Relaxed structures from a DFT study of the gas-phase protolysis TaBr5 + CH3CH2OH → Ta(CH3CH2O)Br4 + HBr

They can include metastable forms and fragments. Learned potentials proposed many of the starting structures.

A free molecule (4 Br, 2 C, 5 H, 1 O and 1 Ta atoms, singlet), relaxed in ωB97X-D3(BJ):
13
pbc="F F F"
Ta -1.788 -0.276 -0.768
Br -3.526 -1.196 -2.286
Br -3.455 0.846 0.589
Br -1.124 -2.598 -0.312
Br -0.82 0.996 -2.601
C 1.977 0.492 0.278
H 2.076 -0.143 -0.616
H 1.876 1.538 -0.047
H 2.896 0.398 0.876
C 0.78 0.064 1.107
H 0.855 -0.994 1.413
H 0.665 0.684 2.011
O -0.412 0.189 0.354

The reactants' complex (5 Br, 2 C, 6 H, 1 O and 1 Ta atoms, singlet), relaxed in ωB97X-D3(BJ):
15
pbc="F F F"
Ta -0.613 -0.199 2.088
Br -2.484 -1.253 0.883
Br 0.783 -2.207 1.62
Br 1.486 1.057 2.61
Br -1.85 1.93 2.128
Br -1.158 -0.856 4.329
C 0.793 0.404 -2.291
H 0.665 -0.114 -3.254
H 1.861 0.345 -2.023
H 0.515 1.46 -2.428
C -0.074 -0.261 -1.244
H -1.141 -0.206 -1.493
H 0.199 -1.315 -1.083
O 0.059 0.433 0.028
H 0.958 0.782 0.131
